{"formula": "AgCuAsO₄", "sg": "No. 82", "case": "neutral Li at an interstitial site, simulation box of 28 atoms", "xc": "r2SCAN meta-GGA", "net spin moment of the cell [μB]": 3, "largest spin moment on one atom [μB]": 0.525}
{"formula": "Rb₂MgCdF₆", "sg": "No. 123", "case": "O substitutional on F (next to 2 Cd), 1 of 18 replaced", "xc": "r2SCAN meta-GGA", "net spin moment of the cell [μB]": 1, "largest spin moment on one atom [μB]": 0.882}
{"formula": "Cs2Au2SnS4", "sg": "C2/c", "case": "Bi substituting for Sn, 1 in 4", "xc": "GGA-PBEsol", "remark": "doubtful: the moment doesn't fit the electron count, so bands are partly filled on this k-mesh", "net spin moment of the cell [μB]": 0.883, "largest spin moment on one atom [μB]": 0.121}
{"formula": "Sc₃InAl₃N₇", "sg": "No. 8", "case": "Pb substitutional on Sc (site 3 of 3), 1 of 9 replaced", "xc": "vdW-DF2", "net spin moment of the cell [μB]": 1, "largest spin moment on one atom [μB]": 0.200}
{"formula": "CuPbF₆", "sg": "No. 2", "case": "Au substitutional on Cu, 1 of 4 replaced", "xc": "r2SCAN meta-GGA", "remark": "doubtful: the run may have ended in a false, metastable or unconverged electronic or spin state", "net spin moment of the cell [μB]": 2}
{"formula": "Zr₂PtS₆", "sg": "No. 164", "case": "vanadium substitutional on Pt, 1 of 4 replaced", "xc": "r²SCAN+D3(BJ)", "net spin moment of the cell [μB]": 1, "largest spin moment on one atom [μB]": 1.295}
{"formula": "antiperovskite Ba₃SnO", "sg": "No. 221", "case": "Br substitutional on O, 1 of 8 replaced", "xc": "GGA-PBEsol", "remark": "doubtful", "net spin moment of the cell [μB]": 0.351, "largest spin moment on one atom [μB]": 0.007}
{"formula": "M-YTaO₄", "sg": "No. 15", "case": "Ge substitutional on Ta, 1 of 4 replaced", "xc": "r²SCAN+D3(BJ)", "net spin moment of the cell [μB]": 1, "largest spin moment on one atom [μB]": 0.181}
{"formula": "LiLa2FeO6", "sg": "R-3", "case": "Sc substituting for Fe, 1 in 4", "xc": "GGA-PBEsol", "remark": "not the ground state", "net spin moment of the cell [μB]": 7.075, "largest spin moment on one atom [μB]": 2.196}
{"formula": "cinnabar (HgS)", "sg": "No. 154", "case": "Fe substitutional on Hg, 1 of 12 replaced", "xc": "HLE16", "net spin moment of the cell [μB]": 4, "largest spin moment on one atom [μB]": 3.458}
{"formula": "LiLuS₂", "sg": "No. 166", "case": "P substitutional on S, 1 of 14 replaced", "xc": "GGA-PBEsol", "remark": "doubtful: the moment doesn't fit the electron count, so bands are partly filled on this k-mesh", "net spin moment of the cell [μB]": 0.705, "largest spin moment on one atom [μB]": 0.270}
{"formula": "monoclinic Gd₂O₃", "sg": "No. 12", "case": "Sc substitutional on Gd (site 1 of 3), 1 of 12 replaced", "xc": "N12", "net spin moment of the cell [μB]": 77, "largest spin moment on one atom [μB]": 6.740}
{"formula": "β-Al2TiO5", "sg": "Cmcm", "case": "Ru substituting for Ti, 1 in 6", "xc": "GGA-PBEsol", "net spin moment of the cell [μB]": 2, "largest spin moment on one atom [μB]": 1.147}
{"formula": "BaCa2ZnSe4", "sg": "Cmcm", "case": "Lu substituting for Ba, 25% Lu", "xc": "r2SCAN meta-GGA", "remark": "doubtful", "net spin moment of the cell [μB]": 0.118, "largest spin moment on one atom [μB]": 0.010}
{"formula": "B₃Si", "sg": "No. 74", "case": "Fe substitutional on Si (site 1 of 2), 1 of 8 replaced", "xc": "HSE06 hybrid DFT", "net spin moment of the cell [μB]": 2, "largest spin moment on one atom [μB]": 2.838}
{"formula": "naquite (FeSi)", "case": "Sn substitutional on Fe, x_Sn = 12.5%", "xc": "WC", "net spin moment of the cell [μB]": 1.911, "largest spin moment on one atom [μB]": 0.427}